rev-vdW-DF2 run on BC adsorbed on Rh(211) finished: net QTAIM charge on the adsorbate = -0.22 e, work-function difference between the surface with and without the adsorbate, one adsorbate per 1.07 nm² = 0.11 eV, highest harmonic vibrational frequency of the adsorbate = 1186 cm^-1
r2SCAN+rVV10 run on HBr adsorbed on bare RuAl(110), coverage 1.00 per nm², intact (remark: at best metastable, as a reacted form is lower in r2SCAN+rVV10) finished: net atoms-in-molecules (Bader) charge on the adsorbate = 0.04 e, adsorption-induced work function change = -0.50 eV
r2SCAN+rVV10 run on CF2 on amorphous SiO2 carrying OSiMe3 and OH at 2.1 and 2.1 per nm², respectively, coverage 0.69 per nm², intact (remark: one small patch, and a learned potential made the glass; the surface is metastable, as it has a lower form; at best metastable, as a reacted form is lower in r2SCAN+rVV10) finished: net atoms-in-molecules (Bader) charge on the adsorbate = 0.01 e, VL shift upon adsorption = -0.06 eV
rev-vdW-DF2 run on MoCp adsorbed on Mo(110) precovered with 10.7 O per nm², 1.12 nm² cell (remark: the layer has a lower arrangement that the search missed) finished: net QTAIM charge on the adsorbate = 0.67 e, work function change upon adsorption, ΔΦ = -0.91 eV, highest harmonic vibrational frequency of the adsorbate = 3173 cm^-1
rev-vdW-DF2 run on BOCH(CH2N(CH3)2)(CH3) adsorbate on the Cu(111) slab finished: net QTAIM charge on the adsorbate = 0.07 e, work-function difference between the surface with and without the adsorbate, one adsorbate per 0.9 nm² = -1.33 eV, highest harmonic vibrational frequency of the adsorbate = 3031 cm^-1
rev-vdW-DF2 run on AlH2(N(CH3)3) adsorbed on Al-terminated θ-CuAl2(001) finished: net QTAIM charge on the adsorbate = -0.32 e, work-function difference between the surface with and without the adsorbate, one adsorbate per 1.46 nm² = -1.08 eV, highest harmonic vibrational frequency of the adsorbate = 3043 cm^-1
rev-vdW-DF2 run on AlFI* on γ-TiAl(110) with Al termination finished: net QTAIM charge on the adsorbate = -0.78 e, work-function difference between the surface with and without the adsorbate, one adsorbate per 1.37 nm² = 0.33 eV, highest harmonic vibrational frequency of the adsorbate = 480 cm^-1
rev-vdW-DF2 run on TaCp(CO)2 adsorbed on Si-terminated TaSi2(10-12) (remark: the surface itself rearranges) finished: net QTAIM charge on the adsorbate = -0.84 e, work-function difference between the surface with and without the adsorbate, one adsorbate per 2.04 nm² = -0.40 eV, highest harmonic vibrational frequency of the adsorbate = 3159 cm^-1
rev-vdW-DF2 run on H atom adsorbed on Ir(111) at a Zn precoverage of 15.5 nm⁻², 1.03 nm² cell finished: net QTAIM charge on the adsorbate = -0.37 e, work function change upon adsorption, ΔΦ = -0.04 eV, highest harmonic vibrational frequency of the adsorbate = 951 cm^-1
rev-vdW-DF2 run on RuCp adsorbed on Ru(0001) precovered with 3.9 O per nm², 1.02 nm² cell finished: net QTAIM charge on the adsorbate = 0.17 e, work function change upon adsorption, ΔΦ = -0.87 eV, highest harmonic vibrational frequency of the adsorbate = 3160 cm^-1
r2SCAN+rVV10 run on RuCpEt(CO)2 adsorbed on Si(100)-(2×1), with one Cl on each dimer atom, coverage 0.85 per nm², intact finished: net atoms-in-molecules (Bader) charge on the adsorbate = 0.00 e, VL shift upon adsorption = 0.07 eV
r2SCAN+rVV10 run on atomic O adsorbed on W(110), with half a layer of O in threefold hollows (2×1), coverage 0.88 per nm² (remark: a bond of the surface opens) finished: net atoms-in-molecules (Bader) charge on the adsorbate = -1.13 e, adsorption-induced work function change = 0.16 eV, adsorbate magnetic moment, Hirshfeld spin analysis, magnitude = 0.00 μB
r2SCAN+rVV10 run on NH3/β-Si3N4(0001) with 6.0 Cl nm⁻² and 6.0 NH nm⁻², coverage 0.67 per nm², intact finished: net atoms-in-molecules (Bader) charge on the adsorbate = 0.01 e, VL shift upon adsorption = -0.32 eV
r2SCAN+rVV10 run on NF3 on 2×1-reconstructed Si0.5Ge0.5(100) with both atoms of each dimer capped by one H, coverage 0.82 per nm², intact (remark: one random arrangement of the alloy; at best metastable, as a reacted form is lower in r2SCAN+rVV10) finished: net atoms-in-molecules (Bader) charge on the adsorbate = -0.04 e, VL shift upon adsorption = -0.03 eV
rev-vdW-DF2 run on ring fragment cyclo[CH(SiI2)CHCHCHCH] adsorbed on the Si-terminated NbSi2(10-12) facet (remark: a bond is so stretched that an adsorbate may be little more than its pieces; some starts fell apart, so it may be short-lived) finished: net QTAIM charge on the adsorbate = -1.74 e, work-function difference between the surface with and without the adsorbate, one adsorbate per 1.53 nm² = -0.62 eV, highest harmonic vibrational frequency of the adsorbate = 3122 cm^-1
r2SCAN+rVV10 run on HO2/hydroxylated α-Al2O3(0001), bridging OH density 15.3 nm⁻², coverage 0.73 per nm², intact finished: net atoms-in-molecules (Bader) charge on the adsorbate = -0.07 e, VL shift upon adsorption = 0.60 eV, adsorbate magnetic moment, Hirshfeld spin analysis, magnitude = 0.98 μB
r2SCAN+rVV10 run on W(NtBu)2(NMe2)2 adsorbed on fluorinated monoclinic HfO2(-111), with 18.3 F per nm², coverage 0.57 per nm², intact (remark: the surface is metastable, as it has a lower form; a bond of the surface opens) finished: net atoms-in-molecules (Bader) charge on the adsorbate = 0.36 e, VL shift upon adsorption = -2.45 eV
rev-vdW-DF2 run on TiNI2 adsorbed on the N/Ti-terminated TiN(100) surface finished: net QTAIM charge on the adsorbate = -0.70 e, work-function difference between the surface with and without the adsorbate, one adsorbate per 1.07 nm² = 1.15 eV, highest harmonic vibrational frequency of the adsorbate = 841 cm^-1
rev-vdW-DF2 run on CH3CH2CC adsorbed on the Co/Si-terminated CoSi2(110) surface finished: net QTAIM charge on the adsorbate = -1.44 e, work-function difference between the surface with and without the adsorbate, one adsorbate per 1.21 nm² = -0.40 eV, highest harmonic vibrational frequency of the adsorbate = 3017 cm^-1
r2SCAN+rVV10 run on C2H5OH adsorbed on bare Ni(111), coverage 1.20 per nm², intact finished: net atoms-in-molecules (Bader) charge on the adsorbate = 0.01 e, adsorption-induced work function change = -1.02 eV, adsorbate magnetic moment, Hirshfeld spin analysis, magnitude = 0.02 μB
r2SCAN+rVV10 run on NH3 adsorbed on hydroxylated MgO(111), with 13.1 bridging OH per nm², coverage 1.09 per nm², intact finished: net atoms-in-molecules (Bader) charge on the adsorbate = -0.01 e, VL shift upon adsorption = 0.16 eV
r2SCAN+rVV10 run on N2H4 on an a-InGaZnO4 surface with an OH density of 6.9 nm⁻², coverage 0.86 per nm², intact (remark: one small patch, and a learned potential made the glass; the surface is metastable, as it has a lower form) finished: net atoms-in-molecules (Bader) charge on the adsorbate = 0.09 e, VL shift upon adsorption = 0.02 eV
rev-vdW-DF2 run on SiI adspecies on the Si termination of C54 TiSi2(111) finished: net QTAIM charge on the adsorbate = -0.37 e, work-function difference between the surface with and without the adsorbate, one adsorbate per 1.36 nm² = 0.06 eV, highest harmonic vibrational frequency of the adsorbate = 390 cm^-1
rev-vdW-DF2 run on Ta(CH2)(CH3)2Cl2* on the N-terminated ε-TaN(10-11) surface finished: net QTAIM charge on the adsorbate = -0.86 e, work-function difference between the surface with and without the adsorbate, one adsorbate per 1.12 nm² = -0.14 eV, highest harmonic vibrational frequency of the adsorbate = 2996 cm^-1